| compound | symmetry | functional | result |
|---|---|---|---|
| Mn3Ta2Se8 | Pbam | r2SCAN | number of electrons in occupied 3d states per Mn atom 5.4; occupied Mn 3d band center relative to the Fermi level -2.91 eV; number of electrons in occupied 5d states per Ta atom 3.9; number of electrons in occupied 4p states per Se atom 4.5; occupied Se 4p band center relative to the Fermi level -3.11 eV |
| BiGe2Se3Y6 | C2/m | r2SCAN+rVV10 | mean atomic volume 25.7 Å3/atom |